| formula | space group | functional | result |
|---|---|---|---|
| Pd7Se6 | P4/mmm | r²SCAN | calculated density 8.20 g/cm^3; energy relative to competing phases 28 meV/atom; atomization energy per atom 3.72 eV per atom; total DOS at the Fermi energy 0.53 per eV per atom |
| Ca₁₆La₇BeSb₈O₄₈ | P1, No. 1 | r²SCANh | calculated density 5.08 g/cm^3 |